Simulation summary

At the rMS-RPBEl level, AuCaSiZn2 [I4mm] shows a volume of 19.0 A^3/atom. According to DFT-r2SCAN, AlB2-type ScZn2 has a basal-plane resistivity scaling figure of merit (ρ_0λ) of 12.94 10⁻¹⁶ Ω m² and a product of resistivity and electron mean free path along the c direction of 6.759 10⁻¹⁶ Ω m². At the DFT-r2SCAN level, SiTa [Pnma] (uniaxially strained by -1% along [001]) shows a volume of 15.1 A^3/atom. At the r²SCAN+D3(BJ) level, AlTe [Fm-3m] shows a volume of 24.4 A^3/atom.